Computed values

Calculations on Ba₂InS₃Br (#40) with r²SCAN+rVV10 yield a net moment of 0.00 μB/atom. Calculations on MnTi3N3 (P4/mmm) with r2SCAN yield a net moment of 0.00 μB/atom. With PBE, we obtain for Sc3Te (Pm-3m) a net moment of 0.47 μB/atom. Calculations on Sc2Pt3Si2 (Pbam) with r2SCAN yield a net moment of 0.00 μB/atom. With rev-vdW-DF2, we obtain for β-Ga₂Se₃ a net moment of 0.00 μB/atom. Calculations on Dy₂CBr₂ (#164) with PBE (remark: 4f moments left out) yield a net moment of 0.00 μB/atom. Calculations on Ti₃InN (titanium indium nitride) (#221) with PBE yield a net moment of 0.00 μB/atom. Calculations on Rb₂AuGaCl₆ (rubidium gold gallium chloride) (#225) with HSEsol yield a net moment of 0.00 μB/atom. With PBE, we obtain for Li3SrMnN3 (R-3) a net moment of 0.00 μB/atom. Calculations on the Gd-Fe-Co compound Gd₄Fe₉Co₅ (#166) with r2SCAN yield a net moment of 0.00 μB/atom. With r²SCAN+rVV10, we obtain for Cs₂CdI₄ (cesium cadmium iodide) (#125) a net moment of 0.00 μB/atom. Calculations on Ba2Ca2As2Te (R-3m) with r²SCAN+rVV10 yield a net moment of 0.00 μB/atom. Calculations on GdNi₂P₂ (gadolinium nickel phosphide) (#139) with r2SCAN yield a net moment of 0.00 μB/atom. Calculations on Ba₃V₂S₈ (barium vanadium sulfide) (#166) with PBE yield a net moment of 0.00 μB/atom. With r²SCAN+rVV10, we obtain for La₂TeI₂ (#164) a net moment of 0.00 μB/atom. With r2SCAN, we obtain for the Sr-Zn-Ga compound Sr₅Zn₄Ga₆ (#164) a net moment of 0.00 μB/atom. With r²SCAN+U, we obtain for Na2NiFeO4 (P2/m) (remark: the magnetic order is undecided) a net moment of 0.75 μB/atom. With r²SCAN+rVV10, we obtain for Ta₅C₄S (#166) a net moment of 0.00 μB/atom. With r2SCAN, we obtain for MgV₂O₅ (magnesium vanadium oxide) (#63) a net moment of 0.00 μB/atom. With r2SCAN, we obtain for Tc₂MnB₃ (technetium manganese boride) (#62) a net moment of 0.00 μB/atom. Calculations on Eu2Cr5O10 (P-1) with r²SCAN+U (remark: the magnetic order is undecided) yield a net moment of 0.59 μB/atom. With r²SCAN+rVV10, we obtain for Tl2SnSb2Se6 (P-3) a net moment of 0.00 μB/atom. With r2SCAN, we obtain for Tm₃AuC (thulium gold carbide) (#221) (remark: 4f moments left out) a net moment of 0.23 μB/atom. Calculations on In3NbTe4 (I-43m) with r2SCAN yield a net moment of 0.00 μB/atom. Calculations on YSc₆NI₁₂ (#148) with r²SCAN+rVV10 yield a net moment of 0.00 μB/atom. With r2SCAN, we obtain for LaMnCoGe₂ (lanthanum manganese cobalt germanide) (#119) a net moment of 0.00 μB/atom. Calculations on CuAlSiSe₄ (#82) with HSE06 yield a net moment of 0.00 μB/atom. Calculations on PrPt3B (P4mm) with r2SCAN (remark: 4f moments left out) yield a net moment of 0.00 μB/atom. With r²SCAN+rVV10, we obtain for CaCl2 (Pbcn) a net moment of 0.00 μB/atom. Calculations on Na4NpO5 (I4/m) with PBE yield a net moment of 0.00 μB/atom. Calculations on Y₃PS₃ (#221) with r2SCAN yield a net moment of 0.00 μB/atom. Calculations on Ba₂Al₂ThO₇ (barium aluminum thorium oxide) (#15) with r2SCAN yield a net moment of 0.00 μB/atom.